ZnGaAlSe₄ (I4̄), at 0.5 GPa; PBEsol; static dielectric constant 10.0